Simulation summary

compound  symmetry  theory  result
Li2MnGeO4  Pmn21, No. 31  r2SCAN+U  gain of the lowest order found, collinear or not, over the try's own 0.0 meV per magnetic atom; gain of a non-collinear order with the crystal held 0.0 meV per magnetic atom; gain of a non-collinear order over the lowest collinear one 0.0 meV per magnetic atom; gain of a non-coplanar order over the lowest flat or collinear one 0.0 meV per magnetic atom; lead of the lowest order, collinear or not, over parallel spins 4 meV per magnetic atom; magnetisation with spins free to turn 0.00 T
SrFe2O4  P21/c, No. 14  r2SCAN+U  gain of the lowest order found, collinear or not, over the try's own 0.0 meV per magnetic atom; gain of a non-collinear order with the crystal held 0.0 meV per magnetic atom; gain of a non-collinear order over the lowest collinear one 0.0 meV per magnetic atom; gain of a non-coplanar order over the lowest flat or collinear one 0.0 meV per magnetic atom; lead of the lowest order, collinear or not, over parallel spins 272 meV per magnetic atom; magnetisation with spins free to turn 0.00 T
angelellite (Fe4O3(AsO4)2)  P-1, No. 2  r2SCAN+U  gain of the lowest order found, collinear or not, over the try's own 0.0 meV per magnetic atom; gain of a non-collinear order with the crystal held 0.0 meV per magnetic atom; gain of a non-collinear order over the lowest collinear one 0.0 meV per magnetic atom; gain of a non-coplanar order over the lowest flat or collinear one 0.0 meV per magnetic atom; lead of the lowest order, collinear or not, over parallel spins 143 meV per magnetic atom; magnetisation with spins free to turn 0.00 T
orthoferrite SmFeO3  Pnma  DFT (r2SCAN)  gain of the lowest order found, collinear or not, over the try's own 0.0 meV per magnetic atom; gain of a non-collinear order with the crystal held 0.0 meV per magnetic atom; gain of a non-collinear order over the lowest collinear one 0.0 meV per magnetic atom; gain of a non-coplanar order over the lowest flat or collinear one 0.0 meV per magnetic atom; lead of the lowest order, collinear or not, over parallel spins 290 meV per magnetic atom
double perovskite Ba2MnMoO6  Fm-3m, No. 225  r2SCAN+U  gain of the lowest order found, collinear or not, over the try's own 0.0 meV per magnetic atom; gain of a non-collinear order with the crystal held 0.0 meV per magnetic atom; gain of a non-collinear order over the lowest collinear one 0.0 meV per magnetic atom; gain of a non-coplanar order over the lowest flat or collinear one 0.0 meV per magnetic atom; lead of the lowest order, collinear or not, over parallel spins 12 meV per magnetic atom; magnetisation with spins free to turn 0.00 T
CaMo2O4  Fd-3m, No. 227  r2SCAN+U  gain of the lowest order found, collinear or not, over the try's own 0.0 meV per magnetic atom; gain of a non-collinear order with the crystal held 0.0 meV per magnetic atom; gain of a non-collinear order over the lowest collinear one 0.0 meV per magnetic atom; gain of a non-coplanar order over the lowest flat or collinear one 0.0 meV per magnetic atom; lead of the lowest order, collinear or not, over parallel spins 81.3 meV per magnetic atom; magnetisation with spins free to turn 0.00 T
barium monoferrite (BaFe2O4)  Cmc21, No. 36  r2SCAN+U  gain of the lowest order found, collinear or not, over the try's own 0.0 meV per magnetic atom; gain of a non-collinear order with the crystal held 0.0 meV per magnetic atom; gain of a non-collinear order over the lowest collinear one 0.0 meV per magnetic atom; gain of a non-coplanar order over the lowest flat or collinear one 0.0 meV per magnetic atom; lead of the lowest order, collinear or not, over parallel spins 313 meV per magnetic atom; magnetisation with spins free to turn 0.00 T